DFT results

With LAK ΔSCF on r2SCAN geometries, we obtain for a Ga atom (neighbours O at 1.87, 1.87 and 1.95 Å; H at 1.57 Å; nearest metal Ga at 3.01 Å; 1.57 Å from the defect) at an O vacancy holding two H (charge +2; as one H on metal and a hydroxyl; the missing O was bonded to 2 Ga and 1 Zn; nearest metals Ga at 1.8 Å, Ga at 2.1 Å, Zn at 2.5 Å, Ga at 2.9 Å and Ga at 3.1 Å) in non-crystalline Ga-Zn oxide of metal composition Ga:Zn = 5:1 (remark: not checked against measurements; a learned potential made the glass; without the cell's charged background, about 0.2 eV higher per unit of positive charge) a ΔBE(Ga 2p) relative to the Ga mean in the defect-free film of 0.50 eV.
Calculations on a Ga atom (with a share of the trapped electrons; neighbours O at 1.87, 1.92 and 1.98 Å; nearest metal Ga at 2.45 Å; 1.82 Å from the defect) at an O vacancy holding one H (charge -1; as H on metal; the missing O was bonded to 3 Ga; nearest metals Ga at 1.7 Å, Ga at 1.8 Å, Ga at 2.2 Å, Zn at 2.9 Å and Ga at 3.1 Å) in non-crystalline Ga-Zn oxide of metal composition Ga:Zn = 2:1 with HSE06 ΔSCF on r2SCAN geometries (remark: not checked against measurements; a learned potential made the glass; metals trap two of the electrons; without the cell's charged background, about 0.2 eV higher per unit of positive charge) yield a ΔBE(Ga 2p) relative to the Ga mean in the defect-free film of -0.23 eV.